bcc Ra: calculated and measured properties

Density. Measurements give 5.5 g/cm³ (bcc, 293 K) and 5.501 g/cm³. Calculations give 5.17 g/cm³ with r²SCAN.